Calculated properties

Pb2SnO4 in P1 (+4.5% biaxial strain in the (001) plane) was studied in DFT (LDA), where its atomic volume equals 17.6 A^3/atom.
RhMn3 in Pm-3m (+2.25% biaxial strain in the (001) plane) was studied in DFT-PBEsol (remark: doubtful), where its atomic volume equals 11.8 A^3/atom.
Within MACE-MPA-0+D3(BJ) (machine-learned potential), BiAuSr2O6 in C2/m (+0.8% biaxial strain in the (010) plane) is found to have an atomic volume of 15.4 A^3/atom.
ZnAgCd2 in P4mm was studied in r2SCAN+SOC, where its atomic volume equals 18.3 A^3/atom.